Computed values

crystal & system & functional & remark & m*_opt (electrons) [m0] & ħω_p [eV] \\
\hline
P42/mnm phase of SnO2 containing 1.1×10²¹ antimony atoms per cm³ in place of 4.17% of its tin atoms & neutral dopants on a regular lattice, r2SCAN cell of the dopant-free crystal, SOC off & r2SCAN & the same calculation in HSE06 missed its lab check & 0.402 & 1.99 \\
hexagonal ZnO (P63mc) with I substituting for 6.25% of the O atoms (2.6×10²¹ cm⁻³) & neutral dopants on a regular lattice, r2SCAN cell of the dopant-free crystal, SOC off & HSE06 on r2SCAN geometries & this method missed its lab check; the mass is rough, as the band is strongly mixed & 0.545 & 2.59 \\
ZnO (P63mc) with B on 6.25% of the Zn sites (2.6×10²¹ cm⁻³) & periodic array of neutral dopants, at the undoped r2SCAN lattice, no spin-orbit coupling & r2SCAN & the same calculation in HSE06 missed its lab check; the mass is rough, as the band is strongly mixed & 0.695 & 2.29 \\
heavily tellurium-doped 3C-SiC (F-43m, doping concentration 3.0×10²¹ cm⁻³, 6.25% Si-site substitution) & neutral dopants on a regular lattice, r2SCAN cell of the dopant-free crystal, SOC off & HSE06 on r2SCAN geometries & this method missed its lab check & 0.457 & 4.27 \\
lanthanum-doped R3m InGaZnO4 with a dopant concentration of 3.1×10²¹ cm⁻³ (25% of the zinc sites) & crystalline, Ga and Zn in distinct layers, ordered neutral dopants, lattice constants fixed at pristine r2SCAN values, SOC neglected & HSE06 on r2SCAN geometries & this method missed its lab check & 0.623 & 2.61 \\
P42/mnm phase of SnO2 containing 1.7×10²¹ phosphorus atoms per cm³ in place of 6.25% of its tin atoms & neutral dopants on a regular lattice, r2SCAN cell of the dopant-free crystal, SOC off & TASK on r2SCAN geometries & the same calculation in HSE06 missed its lab check & 0.456 & 2.28 \\
β-Ga2O3 (space group C2/m) doped with 1.6×10²¹ cm⁻³ H (2.78% substitution on the O sublattice) & dopants: neutral and periodic, site neighbors: 3 Ga (1 tetrahedral), lattice: undoped r2SCAN, site symmetry: m, SOC: off & TASK on r2SCAN geometries & the same calculation in HSE06 missed its lab check; another form is close in energy, and other methods may prefer it; the mass is rough, as the band is strongly mixed & 0.653 & 1.83 \\
hexagonal ZnO (P63mc) with La substituting for 6.25% of the Zn atoms (2.6×10²¹ cm⁻³) & neutral dopants on a regular lattice, r2SCAN cell of the dopant-free crystal, SOC off & LAK on r2SCAN geometries & the same calculation in HSE06 missed its lab check & 0.586 & 2.50 \\
scandium-doped R3m InGaZnO4 with a dopant concentration of 3.1×10²¹ cm⁻³ (25% of the zinc sites) & crystalline, Ga and Zn in distinct layers, ordered neutral dopants, lattice constants fixed at pristine r2SCAN values, SOC neglected & HSE06 on r2SCAN geometries & this method missed its lab check & 0.613 & 2.63 \\
F-43m InAs containing 5.6×10²⁰ cm⁻³ of Sn_In defects (3.12% of In sites) & periodic dopant array, charge state q = 0, cell fixed to the undoped r2SCAN+rVV10 lattice, no SOC & LAK on r2SCAN geometries & the same calculation in HSE06 missed its lab check; the sampled k-points may miss some valleys & 0.264 & 1.70 \\
hexagonal ZnO (P63mc) with In substituting for 6.25% of the Zn atoms (2.6×10²¹ cm⁻³) & neutral dopants on a regular lattice, r2SCAN cell of the dopant-free crystal, SOC off & LAK on r2SCAN geometries & the same calculation in HSE06 missed its lab check & 0.601 & 2.46 \\
heavily arsenic-doped 3C-SiC (F-43m, doping concentration 3.0×10²¹ cm⁻³, 6.25% C-site substitution) & neutral dopants on a regular lattice, r2SCAN cell of the dopant-free crystal, SOC off & r2SCAN & the same calculation in HSE06 missed its lab check & 0.404 & 3.21 \\
Fd-3m Ge with [As_Ge] = 1.4×10²¹ cm⁻³ (3.12% of lattice sites) & periodic neutral impurities, r2SCAN lattice of the undoped host, spin-orbit coupling neglected, conduction band minimum taken at the L point & HSE06 on r2SCAN geometries & this method missed its lab check; the sampled k-points may miss some valleys & 0.203 & 3.05 \\
4H-SiC (space group P6₃mc) in which As replaces 6.25% of the Si atoms (3.0×10²¹ cm⁻³) & neutral dopant in a periodic supercell, quasi-cubic site with 4 C neighbors, undoped r2SCAN lattice parameters, 3m site symmetry, without SOC & TASK on r2SCAN geometries & the same calculation in HSE06 missed its lab check; another form is close in energy, and other methods may prefer it; the band is ill-defined at some k-points & 0.497 & 2.90 \\
Si (Fd-3m) doped with 1.85 at.% substitutional As (9.2×10²⁰ cm⁻³) & neutral dopants on a regular lattice, r2SCAN cell of the dopant-free crystal, SOC off & HSE06 on r2SCAN geometries & this method missed its lab check & 0.360 & 1.88 \\
silicon-doped R3m InGaZnO4 with a dopant concentration of 3.1×10²¹ cm⁻³ (25% of the gallium sites) & crystalline, Ga and Zn in distinct layers, ordered neutral dopants, lattice constants fixed at pristine r2SCAN values, SOC neglected & LAK on r2SCAN geometries & the same calculation in HSE06 missed its lab check & 0.684 & 2.49 \\
F-43m InAs containing 5.6×10²⁰ cm⁻³ of Si_In defects (3.12% of In sites) & periodic dopant array, charge state q = 0, cell fixed to the undoped r2SCAN+rVV10 lattice, no SOC & r2SCAN & the same calculation in HSE06 missed its lab check; the sampled k-points may miss some valleys & 0.246 & 1.76 \\
4H-SiC (space group P6₃mc) in which Sb replaces 6.25% of the Si atoms (3.0×10²¹ cm⁻³) & neutral dopant in a periodic supercell, quasi-cubic site with 4 C neighbors, undoped r2SCAN lattice parameters, 3m site symmetry, without SOC & TASK on r2SCAN geometries & the same calculation in HSE06 missed its lab check; another form is close in energy, and other methods may prefer it & 0.510 & 2.86 \\
SnO2 (space group P42/mnm) with 3.12% of the Sn atoms replaced by Ta (8.6×10²⁰ cm⁻³) & neutral dopants on a regular lattice, r2SCAN cell of the dopant-free crystal, SOC off & LAK on r2SCAN geometries & the same calculation in HSE06 missed its lab check & 0.393 & 1.74 \\
4H-SiC (space group P6₃mc) in which Sb replaces 2.78% of the C atoms (1.3×10²¹ cm⁻³) & uncharged dopants in a regular array, each on a hexagonal site next to 4 silicon atoms, r2SCAN lattice as before doping, 3m symmetry at the dopant, SOC ignored & r2SCAN & the same calculation in HSE06 missed its lab check; another form is close in energy, and other methods may prefer it & 0.456 & 2.02 \\
hexagonal GaN (P63mc) with Ge substituting for 6.25% of the Ga atoms (2.7×10²¹ cm⁻³) & neutral dopants on a regular lattice, r2SCAN cell of the dopant-free crystal, SOC off & TASK on r2SCAN geometries & the same calculation in HSE06 missed its lab check & 0.601 & 2.51 \\
3C-SiC (F-43m) with Sb on 3.12% of the C sites (1.5×10²¹ cm⁻³) & periodic array of neutral dopants, at the undoped r2SCAN lattice, no spin-orbit coupling & HSE06 on r2SCAN geometries & this method missed its lab check & 0.350 & 2.44 \\
hexagonal GaN (P63mc) with Si substituting for 6.25% of the Ga atoms (2.7×10²¹ cm⁻³) & neutral dopants on a regular lattice, r2SCAN cell of the dopant-free crystal, SOC off & LAK on r2SCAN geometries & the same calculation in HSE06 missed its lab check & 0.645 & 2.42 \\